First-principles data

stannic sulfide, sheet by HSEsol => CBM depth below vacuum 5.02 eV
zirconium disulphide, sheet by r²SCAN => CBM depth below vacuum 5.23 eV
CoBrCl, sheet by PW91 => CBM depth below vacuum 5.97 eV
ordered HfTe0.5Se0.5S, sheet, both in-plane lattice constants changed by +1.5% by r²SCAN => CBM depth below vacuum 4.88 eV
MgBi2Se4, sheet by HSE06@PBE => CBM depth below vacuum 4.04 eV
plumbous iodide, sheet by r2SCAN+rVV10 => CBM depth below vacuum 3.79 eV
HSnPO3, sheet, uniaxially strained in-plane by +0.75%, normal to a shortest lattice vector by HSE06@PBE => CBM depth below vacuum 1.63 eV
SnNBr, sheet by PBE => CBM depth below vacuum 5.02 eV
BiSbI6, sheet, uniaxial strain εxx = +1%, x ∥ shortest lattice vector by PBE => CBM depth below vacuum 4.05 eV
Y2Te2S, sheet by PBE => CBM depth below vacuum 4.96 eV
PbSe, sheet, +1% uniaxial strain in its plane, at right angles to a shortest lattice vector by HSE06 => CBM depth below vacuum 3.06 eV
MnCl2, sheet by PBE => CBM depth below vacuum 4.56 eV
ordered W0.5Mo0.5S1.75Se0.25, sheet, both in-plane lattice constants changed by +1% by PBE (remark: doubtful) => CBM depth below vacuum 4.14 eV
cadmium dichloride, sheet by PBE => CBM depth below vacuum 4.16 eV
SnGeS2Se2, sheet by revPBE => CBM depth below vacuum 5.48 eV
Li4OI2, sheet, both in-plane lattice constants changed by +1.5% by MS2 => CBM depth below vacuum 1.16 eV